Task: estimate the r2SCAN+rVV10 result for Ag/1T-TiS$_2$ monolayer with one upper-face S monovacancy (one Ag atom, no substrate) (adsorption from the upper side, relaxed) (remark: this method missed its lab check).
Answer: z coordinate relative to the sheet's mid-plane 1.72 Å

Q: What does r2SCAN + Landauer transport give for the hcp Ru(0001) / Si-terminated fluorite CoSi2(111) junction (listed from the bottom up, matched at 13:7 surface cells, strained by up to 1%, each crystal's close-packed rows turned from the last one's by 5°) (remark: this method missed its lab check on sharp joins of pure metals; an idealized interface)?
A: The resistance–area product (RA) is 1.64 fΩ m², the mean electron reflection probability for incidence from the lower Ru is 76.5 %, the mean interface reflection probability for electrons from the upper CoSi$_2$ is 52.4 % and the conductance per area from the Landauer formula is 0.3926 ×10¹⁵ S/m².

Q: What does PBE0-D3(BJ)//ωB97X-D3(BJ) give for the gas-phase dissociative electron attachment e⁻ + Sn(NMe2) → Sn⁻ + NMe2 (remark: not checked against measurements)?
A: The E$_{th}$ (thermochemical, 0 K) is 1.20 eV.

Q: What does HSE06 on r2SCAN geometries give for an O atom (bonded to 1 Ga and 2 Zn; 2.87 Å from the defect) at interstitial H (charge +1; as a hydroxyl; nearest metals Zn at 2.2 Å, Zn at 2.5 Å, Zn at 2.5 Å, In at 2.7 Å and Zn at 3.1 Å) in a-InGaZnO (In:Ga:Zn = 1:1:2) (remark: such values missed their lab check; a learned potential made the glass)?
A: The ¹⁷O NMR quadrupolar coupling parameter C_Q is 6.51 MHz.

Task: estimate the r2SCAN + T-matrix and Boltzmann transport result for Al on Si's site in 3C-SiC (F-43m) (charge -1, no free-carrier scattering) (remark: this method missed its lab check on dopants that give free carriers; the defect's scattering is probably a little low).
Answer: defect density threshold for 10% suppression of κ$_{ph}$ at T = 300 K 7.1e+19 cm⁻³

Q: What does transition-state theory on HSE06-D3(BJ)//r2SCAN+rVV10 give for the reaction Ru(dmbd)(CO)2* + H2 → Ru(dmbd)(CO)2(H2) (which leaves the surface) on amorphous TiO$_2$ with 4.1 OH sites per square nanometer on which Ru(dmbd)(CO)$_3$ has released CO to leave adsorbed Ru(dmbd)(CO)$_2$ (1.46 nm² supercell, gas pressure 10 Pa) (remark: not checked against measurements; one patch of a glass that a learned potential made)?
A: The Arrhenius parameter E$_a$ for the rate constant from the adsorbed state at 250 °C is 0.69 eV, the lg(k/s⁻¹) for the reaction starting from the adsorbed state, 250 °C is 6.2, the log10 of the rate constant of the reverse reaction in s⁻¹ at 250 °C is 7.8, the Arrhenius activation energy for desorption of the gaseous product at 250 °C is 0.80 eV, the log10 of the rate coefficient for desorption of the gaseous product in s⁻¹ at 250 °C is 10.2 and the log10 of the reaction probability at 250 °C is -5.5.

Task: estimate the LDA result for Hf$_{0.5}$Zr$_{0.5}$O$_2$ in the polar orthorhombic Pca2_1 structure with Y replacing 3.12% and Sc replacing 3.12% of the cations, charge-balanced by vacancies on 1.56% of the O sites (σ = 0, one Hf$_{15}$Zr$_{15}$YScO$_{63}$ SQS supercell, coherent polarization reversal with polar/spacer layer exchange) (remark: not checked against measurements).
Answer: ΔE between final and initial polarization states, E$_{final}$ − E$_{initial}$, with dopants kept on their original sites 19.4 meV per formula unit and P$_s$ = ΔP/2 along the c axis 51.9 μC/cm²

Task: estimate the RPBE//r2SCAN+rVV10 result for the etch step *NbCl4 + *Cl → NbCl5(g) (the Nb is an adatom, and takes Cl from the terrace) on Nb(110) with 4.9×10¹⁴ Cl/cm² on its terrace (1.23 nm² slab cell) (remark: not checked against measurements; its electronic state is in doubt).
Answer: reaction energy to the most stable adsorbed product state found 0.15 eV and desorption energy of the gaseous product from its lowest adsorbed form found 2.73 eV